Formula; Space group; Case; Method; Remark; Result
non-crystalline In-Ga oxide of metal composition In:Ga = 3:1; -; "In atom (neighbours O at 2.02, 2.28, 2.31, 2.35 and 2.55 Å; H at 1.72 Å; nearest metal In at 3.27 Å; 1.72 Å from the defect) at an O vacancy holding one H (charge -1; as H on metal; the missing O was bonded to 3 In and 1 Ga; nearest metals Ga at 1.7 Å, In at 1.9 Å, In at 2.4 Å, In at 2.5 Å and In at 3.6 Å)"; HSE06 on r²SCAN geometries; "such values missed their lab check, which had only other elements; a learned potential made the glass; it may ionize in a larger cell; metals trap two of the electrons, and in HSE06 such forms are almost never as stable as charge +1"; "¹¹⁵In C_Q -627 MHz; η (EFG) 0.25"
surface reaction CH₃OH_ads → CH₂OH_ads + H_ads on Rh(211) with 2.8 × 10¹⁴ cm⁻² of preadsorbed CH₂CHCH₂; -; supercell area of 1.07 nm²; harmonic transition-state theory on RPBE//rev-vdW-DF2; the reactant is unbound in this method, so this means little; "log10 of the forward rate coefficient in s⁻¹ at 200 °C 3.8; log10 of the forward rate coefficient in s⁻¹ at 300 °C 5.3; log10 of the forward rate coefficient in s⁻¹ at 400 °C 6.4"
HZO; Pc, No. 7; Mg on the Hf site next to W on the Hf site, polar orthorhombic phase, Hf and Zr in alternate (001) planes, charge -2, spin 1, about C1 symmetry, nucleus: W with 7 O at 2.02 to 2.29 Å, part of the defect and with the most spin; HSE; "transition-metal guests' couplings missed their lab check; the orbital term is left out, and may be large; the isotropic part lacks core polarization; in a test radical the isotropic part was over 25% off the all-electron value"; axial hyperfine parameter b for ¹⁸³W (with A∥ = a + 2b) 9.70 MHz
GaN; P63mc; recoiling Ga atom, wurtzite structure, bonded to 4 N, 192-atom cell at 0 K, kicked about 3° off [0001], 3° from pointing at a bonded neighbour, on a line that passes 0.1 Å from the N atom 1.9 Å ahead, one trajectory after a recoil of 42.8 eV; r²SCAN molecular dynamics; -; recoil atom kinetic energy after 651.46 fs 0.06 eV
Ag_Mo point defect in suspended monolayer 2H-MoSe₂; -; -; HSE; such sites, shapes and spins missed their lab check; "total spin magnetisation (q = +1) 4 μB; d_min(Ag–Se) in charge state +1 2.62 Å; Bader charge on Ag (q = +1) 0.28 e; total spin magnetisation (q = 0) 5 μB; d_min(Ag–Se) in charge state 0 2.64 Å; Bader charge on Ag (q = 0) 0.31 e"
a Si dangling bond (backed by two Si and one O) with As in place of the Si near the interface of HfO2/SiO2 on Si(001); -; 0.5 Å into the Si from interface 4, the lower (001) face of Si against SiO2; HISS; "one site in one model; not checked against measurements"; passivation reaction energy (negative if exothermic) exchanging atoms with grey As and Si (Fermi level at mid-gap of Si) -0.11 eV
Al1 In1 P2; P4̄m2, No. 115; Fe on the In site; DD-RSH-CAM; "less sure for a partly filled d or f shell; this method missed its lab check"; "acceptor ionization energy (0/-) 0.85 eV; charge-state transition level (0/-) under the CBM 1.53 eV"
step in which adsorbed CH₃NC(CH₃)NC and adsorbed O react to give adsorbed CH₂NC(CH₃)NC and adsorbed OH on Co(0001); -; -; rev-vdW-DF2; not checked against measurements; surface reaction energy ΔE, each adsorbate in its own cell 0.32 eV
the reaction Mo(PhEt)2* → Mo(cyclo[C(CHCH3)CHCHCHCHCH])(PhEt)* + H* on Mo(321) precovered with 9.0 NH per nm²; -; 1.67 nm² cell, PhEt: ethylbenzene; rev-vdW-DF2; "this method missed its lab check on clean surfaces' barriers; the layer rearranges into a higher form than its reference, and a lower one may exist; the search may have missed a lower arrangement of the layer"; "energy barrier for the surface reaction from the adsorbed initial state 1.39 eV; Ea,app (from the gas-phase reactant) 0.70 eV"
amorphous oxide with a metal composition of In:Ga:Zn = 3:2:1; -; "O atom (neighbours Ga at 1.92 Å (which has 4 O), Ga at 1.96 Å (4 O), Ga at 1.97 Å (4 O), In at 2.45 Å (6 O); 2.22 Å from the defect) at an O vacancy (charge +2; the missing O was bonded to 1 In and 2 Ga; nearest metals Ga at 1.9 Å, Ga at 2.1 Å, In at 2.1 Å, In at 3.3 Å and Ga at 3.5 Å), broadening width 1 eV, energies corrected to reproduce the experimental peak in ZnO"; r²SCAN with half a core hole; "not checked against measurements; a learned potential made the glass; includes a lasting rearrangement of the glass"; "maximum cross-section σ_max of the 1st of 4 O K-edge absorption peaks 1.60 Mb; cross section at the 2nd of 4 maxima in the O K-edge NEXAFS 1.10 Mb; O K-edge absorption cross section at the 3rd of 4 peaks 0.59 Mb; O K-edge XAS peak cross-section (peak 4 of 4) 0.51 Mb"
one sulfur atom adsorbed on a 1T-phase SnS₂ monolayer; -; -; GGA-PBEsol; the same calculation in r2SCAN+rVV10 missed its lab check on barriers; lowest hopping diffusion barrier 0.685 eV
SiO₂ on a Si(110) substrate; -; Si dangling bond (backed by three Si, a centre of the Pb family) with added F near the interface, 0.9 Å on the silicon side of interface no. 2; HISS; "one site in one model; the site was built around H, so may be tight; a lower structure may be missing; not checked against measurements"; "defect passivation energy with chemical potentials set by F₂ molecules (Fermi energy at Si midgap, negative if exothermic) -4.76 eV; reaction energy ΔE of defect + HF → passivated defect + 1/2 H₂ (Fermi level at Si midgap, negative when exothermic) -1.72 eV"
gas-phase ligand exchange Rh(hfac)(CO)2 + SiH(CH3)3 → RhH(CO)2 + Si(CH3)3(OC(CF3)(CHC(CF3)(O))); -; hfac: hexafluoroacetylacetonate; PW6B95-D3(BJ)//ωB97X-D3(BJ); not checked against measurements; 298 K activation enthalpy for the singlet channel measured from the separated-reactant asymptote 91.4 kJ mol⁻¹
o-Hf₀.₅Zr₀.₅O₂ (Pca2_1) anion-doped with Se on 1.56% of the anion sublattice; -; stress-free, single Hf₁₆Zr₁₆O₆₃Se special quasirandom structure, collective polarization reversal through the nonpolar tetragonal intermediate; GGA-PBEsol; "not checked against measurements; the tetragonal structure is distorted"; "ferroelectric switching barrier 81.7 meV per formula unit; reaction energy of polarization switching, E_final − E_initial, without dopant rearrangement 4.1 meV per formula unit; Psp (half the switching charge along c) 54.9 μC/cm2"
beta-silicon carbide; -; Co on the Si site, total magnetic moment 4 μB for q = -1 and 3 μB for q = -2; r²SCAN; "the spin is unsure; such energies were too low in their lab check"; "vertical electron photoionization energy of the defect in charge state -2 0.21 eV; vertical PL energy, valence band hole captured by the defect at q = -2 1.51 eV"
cubic yttria; Ia3̄, No. 206; Hf on the Y site next to N on the O site, charge +1, spin 1/2, on the Y site with 6 O at a mean 2.28 Å, about C1 symmetry, nucleus: O with 1 Hf at 2.17 Å and 3 Y at 2.30 to 2.33 Å, 2.77 Å from the atom with the most spin; DD-PBE0 on HSE06 geometries; -; "¹⁷O isotropic hyperfine coupling constant -9.94 MHz; electron–nuclear dipolar coupling constant T for ¹⁷O (A∥ = A_iso + 2T) -6.45 MHz; CQ(¹⁷O) 1.25 MHz; local spin population from Voronoi analysis 0.037 electrons"
amorphous Al2O3 on amorphous InGa3Zn2O8; -; "O atom (bonded to 1 H at 0.98 Å, 1 Ga at 1.85 Å and 1 Zn at 2.00 Å; bonded to the added H; 1.6 Å into the amorphous InGa3Zn2O8 from the interface) at a Ga vacancy with added H (charge 0; 1.5 Å into the amorphous InGa3Zn2O8 from the interface) in a stack"; HSE; "one small model of the interface; includes a wider rearrangement of the stack; atoms move off their sites"; q_O (IAO, ground state) -0.85 e
amorphous oxide with a metal composition of In:Ga:Zn = 2:1:3; -; "O atom (of a hydroxyl; neighbours Zn at 2.07 Å (which has 4 O), In at 2.18 Å (6 O), In at 2.38 Å (5 O); H at 0.972 Å; 0.97 Å from the defect) at interstitial H (charge -1; as a hydroxyl; nearest metals Zn at 2.5 Å, In at 2.5 Å, Zn at 2.5 Å, Zn at 2.6 Å and In at 2.7 Å)"; HSE06 ΔSCF on r²SCAN geometries; "a learned potential made the glass; it may ionize in a larger cell; metals trap two of the electrons, and in HSE06 such forms are almost never as stable as charge +1; without the cell's charged background, about 0.2 eV higher per unit of positive charge"; O 1s core-level shift (CLS) from the mean O binding energy in the pristine film 1.35 eV
amorphous InGaZnO4 with 6.9 OH per nm²; -; "band of the Zn-O stretch of O bonded to Ga, In and Zn (mixed with the In-O stretch of O bonded to Ga, In and Zn; skeletal bend at Ga bonded to five O; one mode per cell) at the reacting site after the step O-H* + ZnEt2 → O-ZnEt* + C2H6, 1.2 nm² cell"; r²SCAN+rVV10; "one small patch, and a learned potential made the glass; noisy force constants; the product may have lower forms"; "Cartesian IFC between the bonded atoms in the bond direction 11.4 eV/Å²; weight of the assigned motion in the band 41 %"
SiH₃CH₃ adsorbed on Si-terminated PtSi(011) (axes b < a < c) carrying 5.1 preadsorbed F per nm²; -; supercell area of 1.58 nm²; r²SCAN+rVV10//rev-vdW-DF2; "the same calculation in rev-vdW-DF2 missed its lab check on clean surfaces; it may split as it lands"; E_ads (negative if bound) -0.48 eV
Langmuir–Hinshelwood step Al(N(CH₃)₂)* + H* -> Al* + HN(CH₃)₂* over Al-terminated Ni₂Al₃(101̄1); -; -; harmonic transition-state theory on RPBE//rev-vdW-DF2; "the saddle is only one stage's, and another may be higher; DFT didn't follow the whole path"; "log10 k_fwd (s⁻¹ per site, unit coverages) at 200 °C 0.8; log10 k_fwd (s⁻¹ per site, unit coverages) at 300 °C 3.1; log10 k_fwd (s⁻¹ per site, unit coverages) at 400 °C 4.7; log10 of the reverse reaction rate per site in s⁻¹ at unit coverages and 300 °C 3.6"
hydroxylated monoclinic ZrO₂(1̄11) surface bearing 4.5 bridging OH per nm²; -; "reaction O-Zr(NEt2)3* + H2O → O-Zr(NEt2)2(OH)* + HNEt2 (co-reactant's ligand exchange; following O-H* + Zr(NEt2)4 → O-Zr(NEt2)3* + HNEt2; the grafted Zr is bonded to two O of the surface), cell area 1.33 nm²"; HSE06-D3(BJ)//r²SCAN+rVV10; "not checked against measurements; includes a rearrangement after desorption; other bonds change too"; desorption energy of the gas-phase product -0.12 eV
splitting of the Zn(OH)(H₂O)₂-OZn(OH)(H₂O)₂ cluster at its Zn-O linkage by HF₂⁻ in aqueous medium (model for IGZO, ITO and other In, Ga, Zn or Sn oxides); -; pathway with the entering group first bound to the metal, at 1 M etchant with 3 more explicit waters; PBE0-D3(BJ)/SMD//B3LYP-D4; "this method missed its lab check; includes the metal's uptake of water; the metal may hold too few waters; forms with a further bridge, which can be much lower, were left out"; "ΔG of the first intermediate (bond unbroken, new non-aqua ligand on the metal) vs. separated reactants at 25 °C -37.6 kJ mol⁻¹; Gibbs free energy change ΔG on going from the separated reactants to the second TS (Zn–F bond formation) at 25 °C -3.4 kJ mol⁻¹; ΔG(separated reactants → Int2) at 25 °C, with the bond still intact and a new ligand other than water on the metal -35.3 kJ mol⁻¹; Gibbs energy of the third transition state relative to the separated reactants (Zn-O forms and Zn-O breaks, 25 °C) 15.5 kJ/mol"
bare β-Si3N4(0001); -; "surface Si atom (bonded to 3 N, and to C of the adsorbate; 0.2 Å below the adsorbate-free surface's top heavy atom) beside intact adsorbed dicobalt hexacarbonyl tert-butylacetylene, coverage 0.67 per nm²"; r²SCAN+rVV10; "the surface is metastable, as it has a lower form; partly dissociated, with a bond stretched by over 18%; at best metastable, as a reacted form is lower; a bond of the surface opens"; "shortest Si–N bond 1.75 Å; maximum Si–N bond length 1.83 Å; d(Si–C_ads) 1.80 Å"